Crystal	Symmetry	Case	Method	Remark	Formation energy [eV]
In7PAs4Sb2	P1	neutral As-on-Sb antisite (site 1 of 2), 28-atom supercell, elemental reference states	DFT-LDA	doubtful: it includes the strain energy of another functional's geometry	-0.10